* MgO, (V_{Mg}–Sc_{Mg}) defect complex, lowest formation energy configuration for each q: HSE (remark: the supercell may bias an open shell's anisotropy; not checked against measurements) thermodynamic transition level ε(+1/0) relative to the valence band maximum at a hydrostatic volumetric strain of -1.5% 0.384 eV, thermodynamic transition level ε(+1/0) relative to the valence band maximum at a hydrostatic volumetric strain of +1.5% 0.397 eV, charge transition level ε(+1/0) relative to the VBM at -2% biaxial strain in the (001) plane, most favorable defect orientation 0.307 eV, charge transition level ε(+1/0) relative to the VBM at +2% biaxial strain in the (001) plane, most favorable defect orientation 0.339 eV, (+1/0) charge transition level above the VBM at -1% strain under uniaxial stress along [110], most favorable defect orientation 0.358 eV, (+1/0) charge transition level above the VBM at +1% strain under uniaxial stress along [110], most favorable defect orientation 0.343 eV
* o-HfO2 in Pca2_1, no. 29, (Sr_{Hf}–Sc_{Hf}) defect complex, lowest formation energy configuration for each q: HSE (remark: the pair may not be bound; its two charges lie on unlike sites or axes; not checked against measurements) thermodynamic transition level ε(-1/-3) relative to the valence band maximum at a hydrostatic volumetric strain of -1.5% 1.661 eV, thermodynamic transition level ε(-1/-3) relative to the valence band maximum at a hydrostatic volumetric strain of +1.5% 1.609 eV, ε(-1/-3) − E_VBM at -2% biaxial (001) strain 1.720 eV, ε(-1/-3) − E_VBM at +2% biaxial (001) strain 1.540 eV, (-1/-3) charge transition level above the VBM at -1% strain under uniaxial stress along [100] 1.610 eV, (-1/-3) charge transition level above the VBM at +1% strain under uniaxial stress along [100] 1.652 eV
* InP, Ag_{In}, lowest formation energy configuration for each q: HSE thermodynamic transition level ε(0/-1) relative to the valence band maximum at a hydrostatic volumetric strain of -1.5% 0.314 eV, thermodynamic transition level ε(0/-1) relative to the valence band maximum at a hydrostatic volumetric strain of +1.5% 0.316 eV, charge transition level ε(0/-1) relative to the VBM at -2% biaxial strain in the (001) plane, most favorable defect orientation 0.306 eV, charge transition level ε(0/-1) relative to the VBM at +2% biaxial strain in the (001) plane, most favorable defect orientation 0.156 eV, (0/-1) charge transition level above the VBM at -1% strain under uniaxial stress along [110], most favorable defect orientation 0.244 eV, (0/-1) charge transition level above the VBM at +1% strain under uniaxial stress along [110], most favorable defect orientation 0.309 eV
* 4H-SiC, (Sc_{Si}–Cl_{C}) defect complex, lowest formation energy configuration for each q: HSE (remark: not checked against measurements) thermodynamic transition level ε(+1/0) relative to the valence band maximum at a hydrostatic volumetric strain of -1.5% 2.667 eV, thermodynamic transition level ε(+1/0) relative to the valence band maximum at a hydrostatic volumetric strain of +1.5% 2.613 eV, ε(+1/0) − E_VBM at -2% biaxial (001) strain 2.606 eV, ε(+1/0) − E_VBM at +2% biaxial (001) strain 2.468 eV, (+1/0) charge transition level above the VBM at -1% strain under uniaxial stress along [100], most favorable defect orientation 2.571 eV, (+1/0) charge transition level above the VBM at +1% strain under uniaxial stress along [100], most favorable defect orientation 2.582 eV
* ZnTe, Sn_{Zn}, lowest formation energy configuration for each q: HSE (remark: not checked against measurements) thermodynamic transition level ε(+1/0) relative to the valence band maximum at a hydrostatic volumetric strain of -1.5% 1.044 eV, thermodynamic transition level ε(+1/0) relative to the valence band maximum at a hydrostatic volumetric strain of +1.5% 1.015 eV, ε(+1/0) − E_VBM at -2% biaxial (001) strain 0.981 eV, ε(+1/0) − E_VBM at +2% biaxial (001) strain 0.908 eV, (+1/0) charge transition level above the VBM at -1% strain under uniaxial stress along [110] 0.981 eV, (+1/0) charge transition level above the VBM at +1% strain under uniaxial stress along [110] 0.994 eV
* α-quartz SiO2, (S_{O}–C_{Si}) defect complex, lowest formation energy configuration for each q: HSE (remark: the supercell may bias an open shell's anisotropy; its two charges lie on unlike sites or axes; not checked against measurements) thermodynamic transition level ε(+1/0) relative to the valence band maximum at a hydrostatic volumetric strain of -1.5% 2.047 eV, thermodynamic transition level ε(+1/0) relative to the valence band maximum at a hydrostatic volumetric strain of +1.5% 2.090 eV, ε(+1/0) − E_VBM at -2% biaxial (001) strain 2.028 eV, (+1/0) charge transition level above the VBM at -1% strain under uniaxial stress along [100], most favorable defect orientation 2.065 eV, (+1/0) charge transition level above the VBM at +1% strain under uniaxial stress along [100], most favorable defect orientation 2.098 eV
* diamond cubic Si in Fd-3m, In on Si's site next to In on Si's site, in its lowest form at each charge: HSE thermodynamic transition level ε(0/-1) relative to the valence band maximum at a hydrostatic volumetric strain of -1.5% 0.804 eV, thermodynamic transition level ε(0/-1) relative to the valence band maximum at a hydrostatic volumetric strain of +1.5% 0.814 eV, charge transition level ε(0/-1) relative to the VBM at -2% biaxial strain in the (001) plane, most favorable defect orientation 0.742 eV, charge transition level ε(0/-1) relative to the VBM at +2% biaxial strain in the (001) plane, most favorable defect orientation 0.671 eV, (0/-1) charge transition level above the VBM at -1% strain under uniaxial stress along [110], most favorable defect orientation 0.763 eV, (0/-1) charge transition level above the VBM at +1% strain under uniaxial stress along [110], most favorable defect orientation 0.792 eV
* HfSiO4 in I4_1/amd, no. 141, (Ti_{Hf}–La_{Hf}) defect complex, lowest formation energy configuration for each q: HSE (remark: the supercell may bias an open shell's anisotropy; not checked against measurements) thermodynamic transition level ε(+1/0) relative to the valence band maximum at a hydrostatic volumetric strain of -1.5% 0.276 eV, thermodynamic transition level ε(+1/0) relative to the valence band maximum at a hydrostatic volumetric strain of +1.5% 0.307 eV, ε(+1/0) − E_VBM at -2% biaxial (001) strain 0.360 eV, ε(+1/0) − E_VBM at +2% biaxial (001) strain 0.222 eV, (+1/0) charge transition level above the VBM at -1% strain under uniaxial stress along [100], most favorable defect orientation 0.288 eV, (+1/0) charge transition level above the VBM at +1% strain under uniaxial stress along [100], most favorable defect orientation 0.258 eV
* GaAs, Pd_{Ga}, lowest formation energy configuration for each q: HSE (remark: the spin is unsure) thermodynamic transition level ε(+1/0) relative to the valence band maximum at a hydrostatic volumetric strain of -1.5% 0.059 eV, thermodynamic transition level ε(+1/0) relative to the valence band maximum at a hydrostatic volumetric strain of +1.5% 0.056 eV, charge transition level ε(+1/0) relative to the VBM at -2% biaxial strain in the (001) plane, most favorable defect orientation 0.052 eV, charge transition level ε(+1/0) relative to the VBM at +2% biaxial strain in the (001) plane, most favorable defect orientation 0.037 eV, (+1/0) charge transition level above the VBM at -1% strain under uniaxial stress along [110], most favorable defect orientation 0.048 eV, (+1/0) charge transition level above the VBM at +1% strain under uniaxial stress along [110], most favorable defect orientation 0.053 eV
* monoclinic ZrO2 in P2_1/c, no. 14, (Ti_{Zr}–F_{O}) defect complex, lowest formation energy configuration for each q: HSE (remark: the supercell may bias an open shell's anisotropy; not checked against measurements) thermodynamic transition level ε(0/-1) relative to the valence band maximum at a hydrostatic volumetric strain of -1.5% 4.939 eV, thermodynamic transition level ε(0/-1) relative to the valence band maximum at a hydrostatic volumetric strain of +1.5% 4.798 eV, ε(0/-1) − E_VBM at -2% biaxial (001) strain 5.078 eV, ε(0/-1) − E_VBM at +2% biaxial (001) strain 4.693 eV, (0/-1) charge transition level above the VBM at -1% strain under uniaxial stress along [100] 4.916 eV, (0/-1) charge transition level above the VBM at +1% strain under uniaxial stress along [100] 4.805 eV
* AlN, (V_{N}–Sc_{Al}) defect complex, lowest formation energy configuration for each q: HSE (remark: not checked against measurements) thermodynamic transition level ε(0/-1) relative to the valence band maximum at a hydrostatic volumetric strain of -1.5% 4.261 eV, thermodynamic transition level ε(0/-1) relative to the valence band maximum at a hydrostatic volumetric strain of +1.5% 4.204 eV, ε(0/-1) − E_VBM at -2% biaxial (001) strain 4.321 eV, ε(0/-1) − E_VBM at +2% biaxial (001) strain 4.117 eV, (0/-1) charge transition level above the VBM at -1% strain under uniaxial stress along [100], most favorable defect orientation 4.259 eV, (0/-1) charge transition level above the VBM at +1% strain under uniaxial stress along [100], most favorable defect orientation 4.220 eV
* ZnSe, (V_{Se}–Li_{Zn}) defect complex, lowest formation energy configuration for each q: HSE (remark: not checked against measurements) thermodynamic transition level ε(+1/-1) relative to the valence band maximum at a hydrostatic volumetric strain of -1.5% 1.725 eV, thermodynamic transition level ε(+1/-1) relative to the valence band maximum at a hydrostatic volumetric strain of +1.5% 1.935 eV, charge transition level ε(+1/-1) relative to the VBM at -2% biaxial strain in the (001) plane, most favorable defect orientation 1.623 eV, charge transition level ε(+1/-1) relative to the VBM at +2% biaxial strain in the (001) plane, most favorable defect orientation 1.837 eV, (+1/-1) charge transition level above the VBM at -1% strain under uniaxial stress along [110], most favorable defect orientation 1.741 eV, (+1/-1) charge transition level above the VBM at +1% strain under uniaxial stress along [110], most favorable defect orientation 1.837 eV